Computed values

bare Pt(111), Xe atom (bonded to Pt of the surface) of reacted XeF2 (split into Xe (on Pt) and 2 × F (on Pt)), coverage 0.94 per nm² by r2SCAN ΔSCF on r2SCAN+rVV10 geometries (remark: its lab check passed, but had no case like this; other products may be lower) → EB(Xe 3d5/2) (EF = 0, calibrated to one experimental line) 668.70 eV